crystal	symmetry	method	remark	result
orthorhombic Au2SnS2Se	Cmc2_1, no. 36	PET-OMAD-S+D3(BJ) (machine-learned potential)	-	ΔE_f -0.12 eV/atom
trigonal NaInSnF6	P312, no. 149	DFT-PBEsol	-	theoretical density 3.828 g/cm³; mean distance to the closest neighbouring atom 2.106 Å; a-axis length 5.832 Å; unit-cell edge length c 5.456 Å; mean Sn-site bond distance (CN = 6) 1.988 Å
trigonal Rb2AgCoCl6	P-3m1, no. 164	DFT-PBEsol	-	bulk elastic modulus 12 GPa
MnPd2Co3	C2/m	MACE-MPA-0 (machine-learned potential)	without LO-TO splitting	ω_max(Γ) 216 cm^-1